Calculated properties

With r2SCAN, we obtain for an O atom (bonded to 2 In and 2 Zn; 3.97 Å from the defect) at interstitial H (charge -1; as a hydroxyl; nearest metals In at 2.6 Å, Zn at 2.6 Å, In at 2.6 Å, In at 2.9 Å and Zn at 2.9 Å) in amorphous In-Zn oxide (In:Zn = 1:1) (remark: such values missed their lab check; a learned potential made the glass; metals trap two of the electrons, and in HSE06 such forms are almost never as stable as charge +1; includes a lasting rearrangement of the glass) a quadrupole coupling C_Q of ¹⁷O of 2.26 MHz and a field-gradient asymmetry η of 0.56.
Calculations on an O atom (bonded to 4 In at 2.10 to 2.28 Å) in amorphous indium zinc oxide with an atomic In:Zn ratio of 2:1 (defect-free, quenched sample 6) with LAK on r2SCAN geometries (remark: such values missed their lab check; a learned potential made the glass) yield a quadrupole coupling C_Q of ¹⁷O of -1.05 MHz.
Calculations on an O atom (bonded to 1 In, 1 Ga and 2 Zn; 3.42 Å from the defect) at interstitial H (charge -1; as a hydroxyl; nearest metals Zn at 2.6 Å, Zn at 2.7 Å, In at 2.7 Å, Ga at 3.0 Å and Zn at 3.2 Å) in a-In–Ga–Zn–O with cation ratio In:Ga:Zn = 2:1:2 with HSE06 on r2SCAN geometries (remark: such values missed their lab check; a learned potential made the glass; it may ionize in a larger cell; metals trap two of the electrons, and in HSE06 such forms are almost never as stable as charge +1; includes a lasting rearrangement of the glass) yield a quadrupole coupling C_Q of ¹⁷O of -3.82 MHz.
Calculations on an O atom (bonded to 2 In and 1 Ga; 2.78 Å from the defect) at an O vacancy holding one H (charge +1; as H on metal; the missing O was bonded to 1 In and 2 Ga; nearest metals Ga at 1.9 Å, Ga at 2.1 Å, In at 2.2 Å, Ga at 3.6 Å and Ga at 3.6 Å) in amorphous indium gallium oxide with an atomic In:Ga ratio of 1:5 with r2SCAN (remark: such values missed their lab check; a learned potential made the glass) yield a quadrupole coupling C_Q of ¹⁷O of -5.44 MHz and a field-gradient asymmetry η of 0.48.
With r2SCAN, we obtain for an O atom (bonded to 4 Zn; 3.35 Å from the defect) at an O vacancy (charge +2; the missing O was bonded to 1 Ga and 2 Zn; nearest metals Ga at 1.8 Å, Zn at 2.1 Å, Zn at 2.5 Å, Zn at 3.2 Å and Zn at 3.6 Å) in amorphous gallium zinc oxide with an atomic Ga:Zn ratio of 1:5 (remark: such values missed their lab check; a learned potential made the glass) a quadrupole coupling C_Q of ¹⁷O of 2.49 MHz and a field-gradient asymmetry η of 0.89.
Calculations on an O atom (bonded to 2 Ga and 1 Zn; 3.89 Å from the defect) at an O vacancy (charge 0; the missing O was bonded to 2 Ga and 1 Zn; nearest metals Ga at 1.5 Å, Ga at 1.7 Å, Zn at 2.6 Å, Zn at 3.2 Å and Ga at 3.6 Å) in amorphous gallium zinc oxide with an atomic Ga:Zn ratio of 2:1 with LAK on r2SCAN geometries (remark: such values missed their lab check; a learned potential made the glass) yield a quadrupole coupling C_Q of ¹⁷O of 4.78 MHz.
With r2SCAN, we obtain for an O atom (bonded to 1 In, 1 Ga and 1 Zn; 3.44 Å from the defect) at an O vacancy with one H 3.5 Å away (charge -1; as H on metal; the missing O was bonded to 1 In and 2 Ga; the metals nearest to the vacant site are In at 1.5 Å, Ga at 1.7 Å, In at 2.6 Å, Ga at 2.9 Å and Ga at 3.2 Å) in a-In–Ga–Zn–O with cation ratio In:Ga:Zn = 1:2:1 (remark: such values missed their lab check; a learned potential made the glass; metals trap two of the electrons, and in HSE06 such forms are almost never as stable as charge +1) a quadrupole coupling C_Q of ¹⁷O of 4.91 MHz and a field-gradient asymmetry η of 0.75.
With LAK on r2SCAN geometries, we obtain for an O atom (bonded to 1 In and 2 Ga; 2.55 Å from the defect) at an O vacancy holding one H (charge -1; as H on metal; the missing O was bonded to 3 Ga; nearest metals Ga at 1.6 Å, Ga at 2.1 Å, Ga at 2.9 Å, In at 3.1 Å and In at 3.4 Å) in amorphous indium gallium oxide with an atomic In:Ga ratio of 1:2 (remark: such values missed their lab check; a learned potential made the glass; metals trap two of the electrons, and in HSE06 such forms are almost never as stable as charge +1; includes a lasting rearrangement of the glass) a quadrupole coupling C_Q of ¹⁷O of 5.23 MHz.
Calculations on an O atom (bonded to 3 Ga; 3.14 Å from the defect) at interstitial H (charge +1; as a hydroxyl; nearest metals Ga at 2.3 Å, Ga at 2.4 Å, Ga at 2.7 Å, Ga at 2.7 Å and Ga at 3.0 Å) in amorphous Ga2O3 with HSE06 on r2SCAN geometries (remark: such values missed their lab check; a learned potential made the glass) yield a quadrupole coupling C_Q of ¹⁷O of 5.12 MHz.
Calculations on an O atom (neighbours Ga at 1.84 Å (which has 4 O), In at 2.11 Å (3 O), In at 2.13 Å (5 O); 1.97 Å from the defect) at an O vacancy with one H 3.4 Å away (charge -1; as H on metal; the missing O was bonded to 3 In and 1 Ga; the metals nearest to the vacant site are In at 1.5 Å, In at 2.0 Å, Ga at 2.2 Å, In at 3.3 Å and Ga at 3.6 Å) in amorphous indium gallium oxide with an atomic In:Ga ratio of 1:1 with r2SCAN (remark: such values missed their lab check; a learned potential made the glass; metals trap two of the electrons, and in HSE06 such forms are almost never as stable as charge +1) yield a quadrupole coupling C_Q of ¹⁷O of 4.85 MHz and a field-gradient asymmetry η of 0.19.
With LAK on r2SCAN geometries, we obtain for an O atom (bonded to 3 In and 1 Zn; 3.80 Å from the defect) at an O vacancy with one H 3.7 Å away (charge +1; as H on metal; the missing O was bonded to 3 In and 1 Zn; the metals nearest to the vacant site are Zn at 1.6 Å, In at 2.1 Å, In at 2.6 Å, Zn at 3.0 Å and In at 3.0 Å) in amorphous In-Ga-Zn oxide (In:Ga:Zn = 5:1:3) (remark: such values missed their lab check; a learned potential made the glass) a quadrupole coupling C_Q of ¹⁷O of 2.41 MHz.
Calculations on an O atom (bonded to 2 In and 1 Ga; 3.28 Å from the defect) at an O vacancy with one H 3.2 Å away (charge -1; as H on metal; the missing O was bonded to 4 In; the metals nearest to the vacant site are In at 1.8 Å, In at 1.8 Å, In at 2.4 Å, In at 3.8 Å and In at 3.8 Å) in amorphous indium gallium oxide with an atomic In:Ga ratio of 3:1 with r2SCAN (remark: such values missed their lab check; a learned potential made the glass; metals trap two of the electrons, and in HSE06 such forms are almost never as stable as charge +1) yield a quadrupole coupling C_Q of ¹⁷O of 4.94 MHz and a field-gradient asymmetry η of 0.20.
Calculations on an O atom (bonded to 1 In, 1 Ga and 1 Zn; 3.33 Å from the defect) at interstitial H (charge -1; as H on metal; nearest metals In at 1.9 Å, Ga at 1.9 Å, Zn at 2.6 Å, Ga at 2.8 Å and Zn at 3.1 Å) in a-In–Ga–Zn–O with cation ratio In:Ga:Zn = 1:4:1 with LAK on r2SCAN geometries (remark: such values missed their lab check; a learned potential made the glass; usually not the lowest form at this charge; includes a lasting rearrangement of the glass) yield a quadrupole coupling C_Q of ¹⁷O of 4.94 MHz.
With r2SCAN, we obtain for an O atom (bonded to 1 In, 1 Ga and 2 Zn; 3.95 Å from the defect) at interstitial H (charge +1; as a hydroxyl; nearest metals Zn at 2.4 Å, Zn at 2.4 Å, Zn at 2.6 Å, Ga at 2.8 Å and Zn at 2.8 Å) in a-In–Ga–Zn–O with cation ratio In:Ga:Zn = 1:3:6 (remark: such values missed their lab check; a learned potential made the glass; includes a lasting rearrangement of the glass) a quadrupole coupling C_Q of ¹⁷O of -4.37 MHz and a field-gradient asymmetry η of 0.86.
Calculations on an O atom (bonded to 2 In and 2 Zn; 3.90 Å from the defect) (the lower in coupling of 2 such) at an O vacancy with one H 4.1 Å away (charge -1; as H on metal; the missing O was bonded to 1 In and 3 Zn; the metals nearest to the vacant site are In at 1.4 Å, Zn at 1.8 Å, Zn at 2.1 Å, Zn at 2.7 Å and Zn at 3.3 Å) in amorphous indium zinc oxide with an atomic In:Zn ratio of 1:3 with LAK on r2SCAN geometries (remark: such values missed their lab check; a learned potential made the glass; it may ionize in a larger cell; metals trap two of the electrons, and in HSE06 such forms are almost never as stable as charge +1; the sign means little, as η is near 1) yield a quadrupole coupling C_Q of ¹⁷O of -2.40 MHz.
With r2SCAN, we obtain for an O atom (bonded to 1 In and 2 Ga; 3.83 Å from the defect) at interstitial H (charge -1; as H on metal; nearest metals Ga at 1.6 Å, In at 2.0 Å, Zn at 3.0 Å, Ga at 3.1 Å and In at 3.5 Å) in a-In–Ga–Zn–O with cation ratio In:Ga:Zn = 2:3:1 (remark: such values missed their lab check; a learned potential made the glass; usually not the lowest form at this charge; includes a lasting rearrangement of the glass) a quadrupole coupling C_Q of ¹⁷O of 5.72 MHz and a field-gradient asymmetry η of 0.28.
Calculations on an O atom (bonded to 1 In and 3 Zn; 3.19 Å from the defect) at interstitial H (charge -1; as H on metal; nearest metals Zn at 1.6 Å, In at 2.0 Å, In at 3.3 Å, In at 3.3 Å and Zn at 3.4 Å) in a-In–Ga–Zn–O with cation ratio In:Ga:Zn = 5:1:6 with LAK on r2SCAN geometries (remark: such values missed their lab check; a learned potential made the glass; usually not the lowest form at this charge; the sign means little, as η is near 1) yield a quadrupole coupling C_Q of ¹⁷O of -1.78 MHz.
Calculations on an O atom (bonded to 3 In and 1 Zn at 2.09 to 2.23 Å) in a-In–Ga–Zn–O with cation ratio In:Ga:Zn = 3:2:1 (defect-free, quenched sample 5) with r2SCAN with semicore states (remark: such values missed their lab check; a learned potential made the glass) yield a quadrupole coupling C_Q of ¹⁷O of 1.98 MHz.
With LAK on r2SCAN geometries, we obtain for an O atom (bonded to 4 In; 3.07 Å from the defect) at an O vacancy with one H 4.2 Å away (charge -1; as H on metal; the missing O was bonded to 1 In and 2 Ga; the metals nearest to the vacant site are Zn at 1.7 Å, In at 1.8 Å, In at 2.3 Å, In at 2.4 Å and Ga at 3.5 Å) in a-In–Ga–Zn–O with cation ratio In:Ga:Zn = 4:1:1 (remark: such values missed their lab check; a learned potential made the glass; metals trap two of the electrons, and in HSE06 such forms are almost never as stable as charge +1) a quadrupole coupling C_Q of ¹⁷O of -1.83 MHz.
With r2SCAN, we obtain for an O atom (bonded to 1 In and 3 Zn; 3.76 Å from the defect) at interstitial H (charge +1; as a hydroxyl; nearest metals Zn at 2.3 Å, In at 2.5 Å, In at 2.6 Å, In at 2.8 Å and In at 2.9 Å) in amorphous indium zinc oxide with an atomic In:Zn ratio of 1:2 (remark: such values missed their lab check; a learned potential made the glass; the sign means little, as η is near 1) a quadrupole coupling C_Q of ¹⁷O of 2.52 MHz and a field-gradient asymmetry η of 0.90.
Calculations on an O atom (bonded to 2 In and 1 Ga; 3.81 Å from the defect) at interstitial H (charge -1; as H on metal; nearest metals Ga at 1.6 Å, In at 2.1 Å, Ga at 3.0 Å, Ga at 3.1 Å and Ga at 3.4 Å) in amorphous In-Ga oxide (In:Ga = 2:1) with r2SCAN (remark: such values missed their lab check; a learned potential made the glass; usually not the lowest form at this charge) yield a quadrupole coupling C_Q of ¹⁷O of 6.14 MHz and a field-gradient asymmetry η of 0.81.
Calculations on an O atom (bonded to 2 In and 1 Zn; 3.50 Å from the defect) at interstitial H (charge +1; as a hydroxyl; nearest metals Zn at 2.4 Å, Zn at 2.4 Å, Zn at 2.7 Å, In at 2.8 Å and Ga at 2.9 Å) in low-density amorphous structure of InGaZnO4 at 5.24 grams per cubic centimetre with HSE06 on r2SCAN geometries (remark: such values missed their lab check; a learned potential made the glass; includes a lasting rearrangement of the glass) yield a quadrupole coupling C_Q of ¹⁷O of 6.54 MHz.
Calculations on an O atom (bonded to 4 In; 3.16 Å from the defect) at interstitial H (charge -1; as H on metal; nearest metals In at 1.9 Å, In at 2.7 Å, In at 2.9 Å, In at 3.1 Å and In at 3.2 Å) in a-In2O3 with r2SCAN (remark: such values missed their lab check; a learned potential made the glass; usually not the lowest form at this charge) yield a quadrupole coupling C_Q of ¹⁷O of 2.08 MHz and a field-gradient asymmetry η of 0.67.
Calculations on an O atom (bonded to 2 In and 1 Zn; to 3 In and 1 Zn without the defect; 2.88 Å from the defect) at an O vacancy holding one H (charge -1; as H on metal; the missing O was bonded to 4 In; nearest metals In at 1.9 Å, In at 2.0 Å, In at 2.3 Å, In at 2.9 Å and Zn at 3.7 Å) in amorphous indium zinc oxide with an atomic In:Zn ratio of 5:1 with r2SCAN (remark: such values missed their lab check; a learned potential made the glass; it may ionize in a larger cell; metals trap two of the electrons, and in HSE06 such forms are almost never as stable as charge +1) yield a quadrupole coupling C_Q of ¹⁷O of 3.86 MHz and a field-gradient asymmetry η of 0.70.
With LAK on r2SCAN geometries, we obtain for an O atom (bonded to 1 Ga and 2 Zn; 2.86 Å from the defect) at an O vacancy (charge +2; the missing O was bonded to 1 Ga and 3 Zn; nearest metals Zn at 2.3 Å, Zn at 2.4 Å, Zn at 2.6 Å, Ga at 3.0 Å and Zn at 3.4 Å) in a-In–Ga–Zn–O with cation ratio In:Ga:Zn = 2:1:3 (remark: such values missed their lab check; a learned potential made the glass) a quadrupole coupling C_Q of ¹⁷O of 3.14 MHz.
With LAK on r2SCAN geometries, we obtain for an O atom (bonded to 2 Ga and 1 Zn; 3.23 Å from the defect) (the lower in coupling of 2 such) at an O vacancy with one H 2.4 Å away (charge -1; as H on metal; the missing O was bonded to 1 Ga and 2 Zn; the metals nearest to the vacant site are Ga at 1.4 Å, Zn at 1.6 Å, Zn at 1.7 Å, Ga at 3.3 Å and Ga at 3.4 Å) in amorphous gallium zinc oxide with an atomic Ga:Zn ratio of 1:1 (remark: such values missed their lab check; a learned potential made the glass; metals trap two of the electrons) a quadrupole coupling C_Q of ¹⁷O of 4.56 MHz.
With LAK on r2SCAN geometries, we obtain for an O atom (bonded to 4 Zn; 2.53 Å from the defect) at an O vacancy with one H 4.2 Å away (charge -1; as H on metal; the missing O was bonded to 4 Zn; the metals nearest to the vacant site are Zn at 1.5 Å, Zn at 1.7 Å, In at 2.1 Å, Zn at 2.7 Å and Zn at 3.3 Å) in a-In–Ga–Zn–O with cation ratio In:Ga:Zn = 1:1:4 (remark: such values missed their lab check; a learned potential made the glass; it may ionize in a larger cell; metals trap two of the electrons, and in HSE06 such forms are almost never as stable as charge +1) a quadrupole coupling C_Q of ¹⁷O of -1.18 MHz.
With r2SCAN, we obtain for an O atom (bonded to 3 Zn; 3.43 Å from the defect) at an O vacancy (charge 0; the missing O was bonded to 1 Ga and 3 Zn; nearest metals Zn at 1.5 Å, Ga at 1.7 Å, Zn at 2.2 Å, Zn at 2.2 Å and Zn at 3.3 Å) in amorphous gallium zinc oxide with an atomic Ga:Zn ratio of 1:2 (remark: such values missed their lab check; a learned potential made the glass) a quadrupole coupling C_Q of ¹⁷O of 5.25 MHz and a field-gradient asymmetry η of 0.79.
Calculations on an O atom (bonded to 1 In and 2 Ga; 3.78 Å from the defect) at interstitial H (charge -1; as a hydroxyl; nearest metals Ga at 2.4 Å, In at 2.5 Å, In at 2.6 Å, Ga at 2.9 Å and In at 3.1 Å) in a-In–Ga–Zn–O with cation ratio In:Ga:Zn = 3:1:1 with LAK on r2SCAN geometries (remark: such values missed their lab check; a learned potential made the glass; it may ionize in a larger cell; metals trap two of the electrons, and in HSE06 such forms are almost never as stable as charge +1; includes a lasting rearrangement of the glass) yield a quadrupole coupling C_Q of ¹⁷O of 4.83 MHz.